Simulation summary

Formula  System  Theory  Remark  Binding energy of S relative to a free S atom (positive if bound), charge state +1 before and after binding [eV]
V_O with added S near the a-SiO2/a-InGaZnO4 interface (model 2)  1.7 Å deep in a-SiO2, measured from interface 1  DFT-HSE06  one site in one model; a nearby site is lower; a lower state of another sort isn't counted; includes a wider rearrangement of the stack; not checked against measurements  4.16